non-crystalline SiO₂ with 4.1 surface OH groups per square nanometer, reaction Mo(cht)(CO)3 → Mo(cht)(CO)2* + CO (Mo(cht)(CO)3 = tricarbonyl(cycloheptatriene)molybdenum), A = 1.45 nm² per cell by r²SCAN+rVV10 (remark: not checked against measurements; one patch of a glass that a learned potential made; the slab has a lower form) => final-state energy with products adsorbed, relative to reactants at infinite separation 0.58 eV, overall reaction energy, separated reactants to separated products 0.73 eV, energy of desorption of the volatile product 0.14 eV
decomposition of surface-bound CHCHCHCC to surface-bound CCHCHCC and hydrogen adatom on Mo(111) by optB88-vdW//rev-vdW-DF2 (remark: not checked against measurements) => energy of reaction with all species adsorbed separately 0.03 eV
decomposition of surface-bound CH₃C(O)CHCHCHCH to surface-bound CH₃C(O)CHCCHCH and hydrogen adatom on Ir(111) by rev-vdW-DF2 (remark: not checked against measurements) => energy of reaction with all species adsorbed separately -0.28 eV
reaction HCl* → Cl* + H* on Si-terminated C54-TiSi2(111) precovered with 7.3 Cl per nm², in-plane cell area 1.36 nm² by optB88-vdW//rev-vdW-DF2 (remark: not checked against measurements; the surface itself rearranges; the layer rearranges into a lower form than its reference; an adsorbed state may be short-lived; the layer has a lower arrangement that the search missed; may include a further rebuilding of the surface) => energy of reaction with all species adsorbed separately -1.09 eV
HCN(ads) → CN(ads) + H(ads) on ε-TaN(101̄1) (N termination) by rev-vdW-DF2 (remark: not checked against measurements) => energy of reaction with all species adsorbed separately -0.04 eV
Si(111) surface with its remaining dangling bonds terminated by H, reaction Cl* + H* → HCl(g) (recombinative desorption) at two neighbouring top atoms (Si-Cl and Si-H), A = 1.15 nm² per surface cell by r²SCAN+rVV10 (remark: not checked against measurements) => ΔE_rxn (separated products) 3.20 eV, reaction energy, final state = products on the surface before desorption 3.13 eV, energy required to desorb the gaseous product 0.07 eV
clean Ru(0001), reaction HfCp(NMe2)3 → Hf(C5H5)(NMe2)2* + NMe2* (HfCp(NMe2)3 = (cyclopentadienyl)tris(dimethylamido)hafnium) at a full inhibitor layer of acetylacetone (enol) (bound by Hacac → C5H7O2* + ½ H2; 2.5 per nm²), A = 1.57 nm² per cell by optB88-vdW//r²SCAN+rVV10 (remark: not checked against measurements; the inhibitors move aside, over an unknown barrier) => final-state energy with products adsorbed, relative to reactants at infinite separation 0.01 eV
elementary step HCOOH* + Cl* → HCOO* + HCl* on Cu(111) by optB88-vdW//rev-vdW-DF2 (remark: not checked against measurements) => energy of reaction with all species adsorbed separately 0.70 eV
decomposition of surface-bound CH₂N to surface-bound CH₂ and nitrogen adatom on Rh(111) by r²SCAN+rVV10//rev-vdW-DF2 (remark: not checked against measurements; the slab's lower magnetic state isn't used) => energy of reaction with all species adsorbed separately -0.13 eV
reaction Al(N(CH3)2)(Cp)* → Al(Cp)* + N(CH3)2* on Al-terminated Al3Ti(110) by optB88-vdW//rev-vdW-DF2 (remark: this method puts whole depositions too far uphill) => energy of reaction with all species adsorbed separately 0.25 eV
elementary step CoCl₂* + Zn* → CoCl* + ZnCl* on Co(0001) by optB88-vdW//rev-vdW-DF2 (remark: this method puts whole depositions too far uphill) => energy of reaction with all species adsorbed separately 0.32 eV
Ti(C₂H₅)(CH₃)Cl₂(ads) → Ti(CH₃)Cl₂(ads) + C₂H₅(ads) on γ-TiAl(110) with Al termination by RPBE//rev-vdW-DF2 (remark: this method puts whole depositions too far uphill; may include the slab's own magnetism) => energy of reaction with all species adsorbed separately 0.02 eV
bond scission in SiHCl* yielding SiH* + Cl* on hexagonal MoSi₂(101̄1) terminated by Si atoms by r²SCAN+rVV10//rev-vdW-DF2 (remark: not checked against measurements) => energy of reaction with all species adsorbed separately -0.62 eV
monoclinic HfO₂(1̄11) ALD starting surface with 2.3 terminal hydroxyls and 2.3 bridging hydroxyls (OH) per nm², reaction O-Hf(C5H5)(NMe2)2* + O3 → O-Hf(C5H5)(NMe2)(NMeCH2-OOOH)* (oxidant's insertion; following O-H* + HfCp(NMe2)3 → O-Hf(C5H5)(NMe2)2* + HNMe2; the grafted Hf is bonded to two O of the surface), A = 1.31 nm² per surface cell by r²SCAN+rVV10 (remark: not checked against measurements) => E_rxn (product vs. separated reactants) -2.15 eV, reaction energy relative to the separated reactants, product at the best site found -2.58 eV
non-crystalline Al₂O₃ with 7.2 surface OH groups per square nanometer, reaction [C6H4N3]* + MoO2Cl2 → Cl* + [C6H4N3]MoO2Cl at a full inhibitor layer of benzotriazole (bound by benzotriazole + OH* → C6H4N3* + H2O; 3.6 per nm²), less one molecule per cell,, A = 1.11 nm² per cell by rev-vdW-DF2//r²SCAN+rVV10 (remark: not checked against measurements; one patch of a glass that a learned potential made; the slab has a lower form) => final-state energy with products adsorbed, relative to reactants at infinite separation -0.03 eV, overall reaction energy, separated reactants to separated products 0.80 eV
Co(CH₂CHCH)(a) → Co(a) + CH₂CHCH(a) on the (100) face of CoSi exposing both Co and Si by optB88-vdW//rev-vdW-DF2 (remark: this method puts whole depositions too far uphill) => energy of reaction with all species adsorbed separately 0.57 eV
pristine (100) surface of TiN, reaction SiMe3(NHSiMe3) → hmds* + H* (by N-H scission, with the H going to the surface's N; SiMe3(NHSiMe3) = hexamethyldisilazane), A = 1.16 nm² per cell by optB88-vdW//r²SCAN+rVV10 (remark: not checked against measurements) => final-state energy with products adsorbed, relative to reactants at infinite separation -0.30 eV
reaction Ni(CO)* → Ni* + CO* on Ni/Si-terminated NiSi(111) precovered with 13.0 Si per nm², in-plane cell area 1.16 nm² by rev-vdW-DF2 (remark: this method puts whole depositions too far uphill) => energy of reaction with all species adsorbed separately 1.01 eV
surface decomposition of CH₂CH* to C₂H₂* + H* on the Al termination of RuAl(100) by r²SCAN+rVV10//rev-vdW-DF2 (remark: not checked against measurements) => energy of reaction with all species adsorbed separately 0.63 eV